Calculated properties

In2Ga3P4As in Cm, monoclinic, uniaxially strained by +2% along [100] by MACE-MPA-0 (machine-learned potential) => V/N 23.9 Å³ per atom
K2MgCl2I2 in I4/mmm, tetragonal by MACE-MPA-0 (machine-learned potential) => ΔE_f -1.75 eV/atom
CuSnBiSb in Pm, monoclinic by DFT (PBEsol) => ⟨d⟩ from the Cu site to its 4 NNs 2.573 angstrom
SnPtS2Se2 in Pm by rev-vdW-DF2 => ΔE_f -0.42 eV/atom
CaNiGa6 in P4/mmm by hybrid DFT (HSE06) => V/N 17.9 Å³ per atom
MgMnSi in P4/nmm, tetragonal, uniaxially strained by +1.2% along [001] by DFT (PBEsol) => V/N 15.2 Å³ per atom
Mn2CoNi4 in Imm2, orthorhombic by DFT (PBEsol) (remark: doubtful) => crystallographic density D_x 9.092 g/cc, mean NN distance 2.435 angstrom, unit-cell edge length a 2.454 angstrom, b-axis length 3.496 angstrom, c lattice constant 17.18 angstrom, ⟨d⟩ from the Mn site to its 12 NNs 2.461 angstrom
CsZnCoH6 in P312 by DFT-LDA => Debye temperature Θ_D from the average sound velocity 296.3 K